First-principles data

Task: estimate the DFT-PBEsol result for cubic pyrochlore Ca2Ta2O7 (+2% equibiaxial strain in (001)).
Answer: orientationally averaged effective hole mass (harmonic average) 1.606 m_e, energy relative to the unstrained structure 8.982 meV atom⁻¹ and ⟨σ_∥⟩ (tension positive) 5.740 GPa

Q: What does DFT-PBEsol give for URh2Si2 in Fmmm, No. 69?
A: The theoretical E_gap is 0.00 eV.

Task: estimate the DFT-HSE06 result for ZnScAlSe2Te2 in C2, No. 5.
Answer: theoretical E_g^dir 1.960 eV

Q: What does DFT-HSE06 give for YRh2InGe in P4/nmm?
A: The theoretical E_gap is 0.00 eV.